Simulation summary

[r²SCAN ΔSCF on r²SCAN+rVV10 geometries] bare Ge(100) in the p(2×2) buckled-dimer reconstruction, surface Ge atom (bonded to 3 Ge, and to O of the adsorbate; 0.6 Å below the adsorbate-free surface's top heavy atom; one of 2 alike) beside intact adsorbed O2, areal coverage of 0.78 per square nanometer (remark: a 3p hole stands in for the 3d one; at best metastable, as a reacted form is lower): core-level Ge 3d5/2 binding energy (from the vacuum level of the adsorbate-free surface, calibrated to one measured line) = 33.89 eV, core-level Ge 3d5/2 binding-energy shift (relative to the substrate's own line) = 0.09 eV, initial-state part of the Ge 3d5/2 shift (relative to the substrate's own line) = -0.06 eV, final-state (screening) part of the Ge 3d5/2 shift (relative to the substrate's own line) = 0.15 eV